## partially F-terminated GaN(0001) (three F to every four top Ga atoms), surface N atom (bonded to 4 Ga; 2.3 Å below the surface's top heavy atom; one of 7 alike)
r2SCAN+rVV10 results
remark: the slab has an unscreened polarization field
shortest N–Ga bond length: 1.95 Å
length of the longest nitrogen–gallium bond: 1.99 Å

## rhombohedral phosphorus
r2SCAN results
remark: without dispersion, so weakly bound layers or chains may lie too far apart
unit-cell parameter a referred to hexagonal axes: 3.466 Å
c_hex: 9.285 Å